Simulation summary

When V migration by the vacancy mechanism in Ta2AlC (P63/mmc) (on Al's site, paired with a vacancy of Al) is calculated with optB86b-vdW on r2SCAN geometries, the local magnetic moment on V in the transition state is 0 μ_B.
We ran RPBE on r2SCAN geometries on the recoil ejection of F from the surface of surface of amorphous InGaZnO₄, initially bare, with 1.7 HF per nm² added (kick along the outward normal to the F atom, which has 1 F-Ga bond to the surface and lies 0.36 Å below the highest atom, 1.16 nm² cell at 0 K) (remark: not checked against measurements; a learned potential made the glass) and found that its single-point removal energy of neutral F with no geometry optimization is 5.34 eV.
We ran HSE06 on r2SCAN geometries on a Zn atom (bonded to 4 O; 3.24 Å from the defect) at an O vacancy (charge +2; the missing O was bonded to 1 Ga and 2 Zn; nearest metals Zn at 1.7 Å, Ga at 2.6 Å, Zn at 3.1 Å, Zn at 3.2 Å and Ga at 3.3 Å) in amorphous Ga-Zn oxide (Ga:Zn = 1:2) (remark: such values missed their lab check; a learned potential made the glass) and found that its ⁶⁷Zn quadrupole coupling constant (C_Q) is 24.3 MHz.
When an S atom (in a molecule with no bond to the surface; bonded to 2 C; accepting an H bond from O) of intact adsorbed Et2S on SiO₂(101) (α-cristobalite, single SiOH: 4.9 nm⁻²) (coverage 0.61 per nm²) is calculated with r2SCAN ΔSCF on r2SCAN+rVV10 geometries (remark: not checked against measurements), the core-level S 2p3/2 binding-energy shift (relative to S bonded to 2 C in gaseous Et2S) is 0.07 eV, the initial-state part of the S 2p3/2 shift (relative to S bonded to 2 C in gaseous Et2S) is 0.84 eV and the final-state (screening) part of the S 2p3/2 shift (relative to S bonded to 2 C in gaseous Et2S) is -0.77 eV.
We ran r2SCAN+rVV10//rev-vdW-DF2 on SiFI₃* on Si-terminated HfSi(210) (cell axes b < c < a) (remark: the same calculation in rev-vdW-DF2 missed its lab check on binding energies; an adsorbate has partly split; some starts fell apart, so it may be short-lived) and found that its G_ads (harmonic), 10 Pa, 200 °C is -1.35 eV, its G_ads (harmonic), 10 Pa, 300 °C is -1.10 eV and its G_ads (harmonic), 10 Pa, 400 °C is -0.85 eV.
We ran r2SCAN on HSE06 geometries on a Si-for-Al substitution complexed with a Ti-for-Al substitution in AlN (charge 0, spin 1, about C1 symmetry, nucleus: Al with 4 N at 1.83 to 1.91 Å, 3.14 Å from the atom with the most spin) and found that its ²⁷Al CQ is -3.87 MHz and its spin density integrated over the atom's Voronoi cell is 0.006 electrons.
When aqueous [VO(H3SiO4)2(H2O)3]⁺ (distorted octahedral, singlet, ligand bound by 2 O, protonated at O ×6; ligand, in any protonation state: silicate) is calculated with ωB97M-V/SMD//B3LYP-D4 with no outer waters, the orbital energy of the HOMO is -11.484 eV, the lowest virtual orbital energy εL (possibly a diffuse state) is -1.506 eV, the gas-to-solution transfer energy (continuum solvent model) is -387.2 kJ/mol and the dipole moment in the center-of-mass frame is 18.19 D.
When interstitial O (3.6 Å into the electrode from the electrode's outer plane; nearest its centre are O at 0.0 Å, W at 2.0 Å and W at 2.0 Å) in a stack of sandwich of non-crystalline SiO₂ between tungsten (110) slabs enriched in oxygen by 1.8 atoms per nm² is calculated with PBEsol on r2SCAN geometries (remark: atoms' shifts narrowly missed their lab check; one small model of the interface; the stack has a lower, rebuilt form), the initial-state W 4f binding energy shift due to the defect, for a single atom 3.3 Å from the defect centre is -0.01 eV, the initial-state contribution to the defect-induced W 4f binding-energy shift ΔEB, averaged over 2 atoms at a distance of 3.5 Å from the defect center is 0.01 eV, the initial-state contribution to the defect-induced W 4f binding-energy shift ΔEB, averaged over 2 atoms at a distance of 3.6 Å from the defect center is 0.01 eV, the initial-state contribution to the defect-induced W 4f binding-energy shift ΔEB, averaged over 2 atoms at a distance of 3.7 Å from the defect center is -0.01 eV and the initial-state contribution to the defect-induced W 4f binding-energy shift ΔEB, averaged over 2 atoms at a distance of 3.8 Å from the defect center is 0.02 eV.
We ran r2SCAN on PBEsol geometries on randomly distributed substitutional F on Al sites in Al (Fm3̄m) (5.8 per 100 lattice sites) (remark: many defects may have changed form on relaxing) and found that its N(EF) is 0.35 states/(eV atom).
When an O atom (bonded to 3 In and 1 Ga at 1.90 to 2.47 Å) in a-InGaO (In:Ga = 2:1) (defect-free, quenched sample 4) is calculated with r2SCAN with semicore states (remark: such values missed their lab check; a learned potential made the glass), the oxygen-17 quadrupolar coupling C_Q is 2.60 MHz.
We ran r2SCAN on r2SCAN+rVV10 geometries on intact adsorbed GaMe3 on bare Co(0001) (coverage 1.19 per nm²) (remark: at best metastable, as a reacted form is lower) and found that its Φ_(surface+adsorbate) is 4.58 eV.
When an O atom (bonded to 1 In, 1 Ga and 2 Zn; 3.19 Å from the defect) at an O vacancy holding one H (charge +1; as H on metal; the missing O was bonded to 2 In, 1 Ga and 1 Zn; nearest metals Ga at 1.7 Å, In at 2.2 Å, In at 2.5 Å, Zn at 2.5 Å and Ga at 3.2 Å) in amorphous In-Ga-Zn-O (In:Ga:Zn = 2:1:3) is calculated with LAK on r2SCAN geometries (remark: such values missed their lab check; a learned potential made the glass), the oxygen-17 quadrupolar coupling C_Q is 1.66 MHz.
When Ni at the Σ5 (001) twist grain boundary in fcc Cu (one solute atom per 0.64 nm²) is calculated with r²SCAN (remark: not checked against measurements), the solute segregation energy at the fracture surface, lowest-energy site of both surfaces, relative to a substitutional site in bulk Cu (negative means attraction to the surface) is -0.02 eV.
We ran DD-r2SCAN on a S-for-C substitution complexed with interstitial C in 4H-SiC (in its lowest form at each charge) (remark: not checked against measurements) and found that its charge-state +1 relaxation volume, Fermi level pinned to the valence band edge is 21.0 Å3, its relaxation volume at charge +1, Fermi level at the bottom of the conduction band is 21.5 Å3, its change in formation energy per unit tensile biaxial strain in the (001) plane for charge state +1 with the Fermi level at the valence band maximum is -757 meV/%, its minimum ∂E_form/∂ε over orientations, uniaxial tension along [100] with lateral relaxation, charge state +1, Fermi level at Ev is -406 meV/% and its max. dE_f/dε over orientations (uniaxial stress ∥ [100], tensile ε > 0, q = +1, EF = E_VBM) is -140 meV/%.
When heavily doped ZnTe (F-43m) with 3.12% substitution of Te by N ([N] = 5.6×10²⁰ cm⁻³) (periodic array of neutral dopants, at the undoped r2SCAN+rVV10 lattice, no spin-orbit coupling) is calculated with LAK on r2SCAN geometries (remark: not checked against measurements), the zone-folding-corrected Fermi velocity ratio vF(doped)/vF(undoped band) is 0.95, the fraction of spectral weight remaining in the unfolded band at the Fermi surface (FS) is 90 %, the projection of the band onto N atoms at the Fermi surface is 1.0 % and the pre-doping band weight on the replaced atom at EF is 2.6 %.
We ran r²SCAN on a Ga atom (with a share of the trapped electrons; neighbours O at 1.87, 1.94 and 1.95 Å; nearest metal Zn at 2.33 Å; 5.92 Å from the defect) at interstitial H (charge -1; as a hydroxyl; nearest metals Zn at 2.3 Å, Ga at 2.4 Å, Zn at 2.9 Å, Ga at 2.9 Å and Ga at 3.1 Å) in a-GaZnO (Ga:Zn = 2:1) (remark: a learned potential made the glass; metals trap two of the electrons; includes a lasting rearrangement of the glass) and found that its s-electron gain inside the atomic sphere vs. the same atom with no defect is 0.17.
When gaseous WCl5(NHtBu)⁺ (doublet, cation of: (tert-butylamido)pentachlorotungsten) is calculated with ωB97X-D3(BJ) (remark: the ion is at best metastable), the W Hirshfeld charge is 0.61 e, the least positive Hirshfeld partial charge among the chlorine atoms is -0.03 e, the most positive Hirshfeld charge on a single Cl atom is 0.06 e, the Hirshfeld charge of the NHtBu ligand is 0.37 e, the W Hirshfeld spin population is -0.01 and the minimum Hirshfeld spin population on any Cl atom is -0.02.
When CuI adsorbed on Al-terminated θ-CuAl2(001) precovered with 19.2 H per nm² (1.46 nm² cell) is calculated with RPBE//rev-vdW-DF2 (remark: the same calculation in rev-vdW-DF2 missed its lab check on clean surfaces), the adsorption energy (negative values indicate binding) is -2.42 eV and the ΔE_ads relative to the clean surface (positive = weaker adsorption) is 0.13 eV.
When the oxidative addition of HBr to Rh(acac)(CO) to form RhH(acac)Br(CO) in the gas phase (acac: acetylacetonate) is calculated with r2SCAN-D4//ωB97X-D3(BJ) (remark: the same calculation in ωB97M-V missed its lab check on transition metals' reaction enthalpies), the ΔrH(298 K) is -164.6 kJ/mol.
We ran r2SCAN+rVV10 on wurtzite GaN with Be on 4.17% of the cation sites and Hf on 4.17% of the cation sites (stress-free, one quasi-random Ga44Be2Hf2N48 cell, uniform polarization reversal through the layered hexagonal structure) and found that its mean anion travel with respect to the cation sublattice is 1.265 Å and its path-averaged dynamical charge of the anion is -2.97 e.
We ran HSE06 on r2SCAN geometries on a Zn atom (bonded to 4 O; 3.30 Å from the defect) at an O vacancy holding two H (charge +2; as one H on metal and a hydroxyl; the missing O was bonded to 1 In and 3 Zn; nearest metals Zn at 1.7 Å, In at 1.9 Å, Zn at 2.2 Å, Zn at 2.7 Å and In at 3.3 Å) in amorphous In-Zn oxide (In:Zn = 1:2) (remark: such values missed their lab check; a learned potential made the glass) and found that its ⁶⁷Zn quadrupole coupling constant (C_Q) is 25.9 MHz.
When a surface Zn atom (bonded to 3 O, and to O of the adsorbate; 0.1 Å above the adsorbate-free surface's top heavy atom) beside intact adsorbed HCOOH on adsorbate-free wurtzite-type ZnO(101̄0) (coverage 0.75 per nm²) is calculated with r2SCAN ΔSCF on r2SCAN+rVV10 geometries (remark: its calibration, in a metal, may not carry over; at best metastable, as a reacted form is lower), the EB(Zn 2p3/2) (adsorbate-free surface E_vac = 0, calibrated to one experimental line) is 1026.20 eV.
We ran transition-state theory on rev-vdW-DF2//r2SCAN+rVV10 on the reaction CH3* → CH2* + H* (decomposition of an adsorbed fragment; the group's H moves to a surface P atom that is three or more bonds from its site, and its C atom bonds to a surface Ga atom that is two bonds from its site) at two bonded surface atoms (Ga-CH3 and P-H) on GaP(110), otherwise clean (1.25 nm² cell) (remark: r2SCAN+rVV10 missed its lab check on barriers) and found that its log₁₀ k at 400 °C (barrier crossing, k in s⁻¹) is -7.5, its log₁₀ k at 550 °C (barrier crossing, k in s⁻¹) is -3.9 and its log₁₀ k at 700 °C (barrier crossing, k in s⁻¹) is -1.4.
When Fe diffusing by the vacancy mechanism in Ta₂N (P3̄1m) (on Ta's site, paired with a vacancy of Ta) is calculated with PBEsol on r2SCAN geometries (remark: the same calculation in r2SCAN missed its lab check), the diffusion activation energy at constant vacancy concentration is 2.76 eV.
We ran PBE0-D3(BJ) on r2SCAN+rVV10 geometries on one H2 molecule in amorphous MgAl2O4 (at one cell's lowest site, centred 2.45 Å from the nearest atom of the undisturbed glass, closest contact H to O 2.28 Å) (remark: not checked against measurements; a learned potential made the glass) and found that its E_sol (vs. free gas, < 0 if bound) is 0.07 eV.
We ran a mean-field microkinetic model on optB88-vdW//rev-vdW-DF2 (worse than guessing on published processes) on thermal ALD of CuAl on Al/Cu-terminated η2-CuAl(001) (axes b < c < a) from Cu(dmap)2, then Al(CH3)2Cl, then H2 (doses: 10 Pa for 2 s then 100 Pa for 10 s then 100 Pa for 10 s, with 5 s purges, dmap: 1-dimethylamino-2-propoxide) (remark: this model missed its lab check; growth from the precursor alone may be false; the precursor already loosens a ligand as it lands; the model has no sink for the precursor's carbon, so any that stays limits growth; saturation is unsure, as dense layers rebuild the surface; unlimited, CVD-like growth from an endless supply of gas, off the film's composition, with solid C favoured; the amount may depend on the film's assumed reach) and found that its net Al GPC at 400 °C is 190 atoms/nm² and its net Cu GPC at 400 °C is 840 atoms/nm².
When the gas-phase proton-transfer reaction Ta(CH₃)₃Cl₂ + HBr → Ta(CH₃)₂BrCl₂ + CH₄ is calculated with ωB97X-D3(BJ), the Ta-Br bond length in the first product (bond formed by the reaction) is 2.43 Å, the Mayer bond order of the first product's new tantalum–bromine bond is 1.14, the q_Ta (Hirshfeld, product 1) is 0.62 e, the new H–C bond length in the second product is 1.10 Å and the Mayer bond order (MBO) of the newly formed H–C bond in the second product is 1.00.
We ran HISS on oxygen-vacancy–nitrogen complex near the interface of an amorphous Hf₀.₅Zr₀.₅O₂ film on amorphous SiO₂ (1.2 Å into the amorphous Hf0.5Zr0.5O2 from interface 1) (remark: one site in one model; a nearby site is lower; a lower state of another sort isn't counted; a lower structure may be missing; not checked against measurements) and found that its reaction energy of passivation with N₂ as the atomic reservoir, EF at midgap of amorphous Hf₀.₅Zr₀.₅O₂ (negative if exothermic) is 1.18 eV and its ΔE_pass for NH₃ → passivated defect + 3/2 H₂, EF at midgap of a-Hf₀.₅Zr₀.₅O₂ (negative = exothermic) is 2.40 eV.
When the reaction Mo(PhMe)2* → Mo(cyclo[C(CH2)CHCHCHCHCH])(PhMe)* + H* on Mo(110) precovered with 9.1 CO per nm² (1.75 nm² cell) is calculated with harmonic transition-state theory on rev-vdW-DF2 (remark: this method missed its lab check on clean surfaces' barriers; any barrier to entering the layer is left out; may be too fast, as any rise to the separated fragments isn't counted), the log10 of the probability of reaction per impinging gas molecule at 300 °C, provided the layer does not block it is 0.0.
When polar orthorhombic ZrO₂ with Ti substituting for 12.5% of the cations ((111) film at -2% biaxial strain, one quasi-random Zr28Ti4O64 cell, uniform polarization reversal with oxygen crossing the cation planes, through Pbcm) is calculated with HSE06 on r2SCAN+rVV10 geometries (remark: not checked against measurements), the energy barrier for polarization reversal is 112.2 meV per formula unit.
We ran HSE06 ΔSCF on r2SCAN+rVV10 geometries on a surface As atom (bonded to H and 3 In; 0.4 Å below the adsorbate-free surface's top heavy atom) beside the adsorbed product of the step H2 → H* + H* (H2 dissociates at a bond to H) on bare InAs (110) substrate (coverage 0.64 per nm²) (remark: its lab check passed, but had no case like this; its calibration, in a metal, may not carry over; the product may have lower forms) and found that its EB(As 3d5/2) (adsorbate-free surface E_vac = 0, calibrated to one experimental line) is 46.04 eV.
When the third transition state in the aqueous cleavage of the Ge-N bond of GeF3-NH2 (a cluster model of the oxidised surface of a nitride of Ge) by water (3 further explicit waters, in pure water, associative path; at this point: 2 H transfers) is calculated with ωB97M-V/SMD//B3LYP-D4, the Wiberg bond index of the Ge–N bond to the leaving group is 0.77, the IAO net charge q(Ge) of the central atom is 1.82 e and the leaving N atom charge (IAO) is -0.93 e.